DFT results

r2SCAN+rVV10 gives one HF molecule in hydrogenated amorphous silicon carbide (SiC:H) with 42% H (modelled as Si40C44H60) (at one cell's lowest site, centred 2.49 Å from the nearest atom of the undisturbed glass, closest contact H to H 1.59 Å, at rest) (remark: the glass is a bond-switching model) a highest harmonic frequency from the guest-only partial Hessian of 3680 cm^-1, a 2nd highest harmonic normal-mode frequency of the gas species with the glass network fixed of 510 cm^-1, a 3rd highest harmonic eigenfrequency of the guest with the glass immobilised of 450 cm^-1, a 4th highest harmonic normal-mode frequency of the gas species with the glass network fixed of 110 cm^-1 and a 5th highest harmonic normal-mode frequency of the gas species with the glass network fixed of 50 cm^-1.

r2SCAN+rVV10 predicts that one Cl2 molecule in p-OSG (SiCOH) with 2 CH3 per 3 Si (cell composition Si27C18O45H54) (lowest-energy interstitial site of one cell, centre 3.2 Å from the nearest pristine host atom, shortest contact with the host Cl···H 2.79 Å, static configuration) (remark: the glass is a bond-switching model; for the intact gas, which may also react with the glass) has a highest harmonic frequency from the guest-only partial Hessian of 540 cm^-1, a 2nd highest harmonic normal-mode frequency of the gas species with the glass network fixed of 80 cm^-1, a 3rd highest harmonic eigenfrequency of the guest with the glass immobilised of 70 cm^-1, a 4th highest harmonic normal-mode frequency of the gas species with the glass network fixed of 50 cm^-1, a 5th highest harmonic normal-mode frequency of the gas species with the glass network fixed of 40 cm^-1 and a 6th highest harmonic normal-mode frequency of the gas species with the glass network fixed of 40 cm^-1.

r2SCAN+rVV10 gives one Ar atom in amorphous SiO2 of ordinary density, built by bond switching (at one cell's lowest site, centred 3.25 Å from the nearest atom of the undisturbed glass, closest contact Ar to O 3.27 Å, at rest) (remark: the glass is a bond-switching model) a highest harmonic frequency from the guest-only partial Hessian of 70 cm^-1 and a 2nd highest harmonic normal-mode frequency of the gas species with the glass network fixed of 20 cm^-1.

r2SCAN+rVV10 predicts that one Cl2 molecule in a-SiCN:H (39 at.% H, Si36N22C28H54) (lowest-energy interstitial site of one cell, centre 2.85 Å from the nearest pristine host atom, shortest contact with the host Cl···H 2.44 Å, static configuration) (remark: the glass is a bond-switching model; for the intact gas, which may also react with the glass) has a highest harmonic frequency from the guest-only partial Hessian of 510 cm^-1, a 2nd highest harmonic normal-mode frequency of the gas species with the glass network fixed of 90 cm^-1, a 3rd highest harmonic eigenfrequency of the guest with the glass immobilised of 80 cm^-1, a 4th highest harmonic normal-mode frequency of the gas species with the glass network fixed of 60 cm^-1, a 5th highest harmonic normal-mode frequency of the gas species with the glass network fixed of 50 cm^-1 and a 6th highest harmonic normal-mode frequency of the gas species with the glass network fixed of 40 cm^-1.

r2SCAN+rVV10 gives one triplet O2 molecule in a-Si4O5N2 (static structure, most stable location in one simulation box, center-to-nearest-atom distance in undisturbed glass: 2.67 Å, shortest O···O contact: 2.77 Å) (remark: a learned potential made the glass; the search can miss sites where the gas takes an electron or reacts) a highest harmonic frequency from the guest-only partial Hessian of 1630 cm^-1, a 2nd highest harmonic normal-mode frequency of the gas species with the glass network fixed of 170 cm^-1, a 3rd highest harmonic eigenfrequency of the guest with the glass immobilised of 150 cm^-1, a 4th highest harmonic normal-mode frequency of the gas species with the glass network fixed of 120 cm^-1, a 5th highest harmonic normal-mode frequency of the gas species with the glass network fixed of 100 cm^-1 and a 6th highest harmonic normal-mode frequency of the gas species with the glass network fixed of 60 cm^-1.

r2SCAN+rVV10 predicts that one N2 molecule in amorphous silicon oxycarbide with 9% C and no H (modelled as Si42C10O64) (at one cell's lowest site, centred 3.26 Å from the nearest atom of the undisturbed glass, closest contact N to O 3.16 Å, at rest) (remark: the glass is a bond-switching model; for the intact gas, which may also react with the glass) has a highest harmonic frequency from the guest-only partial Hessian of 2490 cm^-1, a 2nd highest harmonic normal-mode frequency of the gas species with the glass network fixed of 80 cm^-1, a 3rd highest harmonic eigenfrequency of the guest with the glass immobilised of 70 cm^-1, a 4th highest harmonic normal-mode frequency of the gas species with the glass network fixed of 60 cm^-1 and a 5th highest harmonic normal-mode frequency of the gas species with the glass network fixed of 50 cm^-1.

r2SCAN+rVV10 gives one CO molecule in hybrid organosilica glass (SiCOH) with CH2 substituted for one in four bridging oxygens (simulation cell Si32C16O48H32) (lowest-energy interstitial site of one cell, centre 2.76 Å from the nearest pristine host atom, shortest contact with the host O···H 2.49 Å, static configuration) (remark: the glass is a bond-switching model) a highest harmonic frequency from the guest-only partial Hessian of 2170 cm^-1, a 2nd highest harmonic normal-mode frequency of the gas species with the glass network fixed of 130 cm^-1, a 3rd highest harmonic eigenfrequency of the guest with the glass immobilised of 90 cm^-1, a 4th highest harmonic normal-mode frequency of the gas species with the glass network fixed of 80 cm^-1, a 5th highest harmonic normal-mode frequency of the gas species with the glass network fixed of 60 cm^-1 and a 6th highest harmonic normal-mode frequency of the gas species with the glass network fixed of 50 cm^-1.

r2SCAN+rVV10 predicts that one N2 molecule in amorphous SiO2 network averaging 1/6 OH group per Si atom (model stoichiometry Si36O75H6) (saddle point at a single cell's diffusion bottleneck, in an Si10O10 ring, centered 2.31 Å from the closest atom of the guest-free glass, closest contact d(N–O) = 2.62 Å) (remark: the glass is a bond-switching model; the top is approximate, as no saddle converged) has a highest harmonic frequency from the guest-only partial Hessian of 2490 cm^-1, a 2nd highest harmonic normal-mode frequency of the gas species with the glass network fixed of 260 cm^-1, a 3rd highest harmonic eigenfrequency of the guest with the glass immobilised of 240 cm^-1, a 4th highest harmonic normal-mode frequency of the gas species with the glass network fixed of 120 cm^-1 and a 5th highest harmonic normal-mode frequency of the gas species with the glass network fixed of 90 cm^-1.

r2SCAN+rVV10 gives one CH4 molecule in hydrogen-containing amorphous carbon (36 at.% H, cell formula C96H54) (saddle point at one cell's diffusion bottleneck, centred 1.65 Å from the closest atom of the pristine glass, with a shortest contact of 1.74 Å (H–H)) (remark: the glass is a bond-switching model) a 7th highest harmonic normal-mode frequency of the gas species with the glass network fixed of 1370 cm^-1, a 8th highest harmonic normal-mode frequency of the gas species with the glass network fixed of 1340 cm^-1, a 9th highest harmonic normal-mode frequency of the gas species with the glass network fixed of 1320 cm^-1, a 10th highest harmonic normal-mode frequency of the gas species with the glass network fixed of 690 cm^-1, a 11th highest harmonic normal-mode frequency of the gas species with the glass network fixed of 490 cm^-1 and a 12th highest harmonic normal-mode frequency of the gas species with the glass network fixed of 420 cm^-1.

r2SCAN+rVV10 gives one H2O molecule in amorphous Al2SiO5 (at one cell's lowest site, centred 1.87 Å from the nearest atom of the undisturbed glass, closest contact H to O 1.39 Å, at rest) (remark: a learned potential made the glass; for the intact gas, which may also react with the glass) a highest harmonic frequency from the guest-only partial Hessian of 2980 cm^-1, a 2nd highest harmonic normal-mode frequency of the gas species with the glass network fixed of 2030 cm^-1, a 3rd highest harmonic eigenfrequency of the guest with the glass immobilised of 1600 cm^-1, a 4th highest harmonic normal-mode frequency of the gas species with the glass network fixed of 1260 cm^-1, a 5th highest harmonic normal-mode frequency of the gas species with the glass network fixed of 1160 cm^-1 and a 6th highest harmonic normal-mode frequency of the gas species with the glass network fixed of 860 cm^-1.

r2SCAN+rVV10 predicts that one H2 molecule in a-HfO2 (saddle point at a single cell's diffusion bottleneck, in an Hf4O4 ring, centered 1.8 Å from the closest atom of the guest-free glass, closest contact d(H–O) = 1.74 Å) (remark: a learned potential made the glass; for the intact gas, which may also react with the glass) has a highest harmonic frequency from the guest-only partial Hessian of 3840 cm^-1, a 2nd highest harmonic normal-mode frequency of the gas species with the glass network fixed of 1470 cm^-1, a 3rd highest harmonic eigenfrequency of the guest with the glass immobilised of 960 cm^-1, a 4th highest harmonic normal-mode frequency of the gas species with the glass network fixed of 860 cm^-1 and a 5th highest harmonic normal-mode frequency of the gas species with the glass network fixed of 620 cm^-1.

r2SCAN+rVV10 gives one H2O molecule in fluorinated silica glass (SiOF) at 7 at.% F (simulated as Si36F8O68) (lowest-energy interstitial site of one cell, centre 2.54 Å from the nearest pristine host atom, shortest contact with the host H···F 2.00 Å, static configuration) (remark: the glass is a bond-switching model) a highest harmonic frequency from the guest-only partial Hessian of 3850 cm^-1, a 2nd highest harmonic normal-mode frequency of the gas species with the glass network fixed of 3750 cm^-1, a 3rd highest harmonic eigenfrequency of the guest with the glass immobilised of 1600 cm^-1, a 4th highest harmonic normal-mode frequency of the gas species with the glass network fixed of 450 cm^-1, a 5th highest harmonic normal-mode frequency of the gas species with the glass network fixed of 400 cm^-1 and a 6th highest harmonic normal-mode frequency of the gas species with the glass network fixed of 320 cm^-1.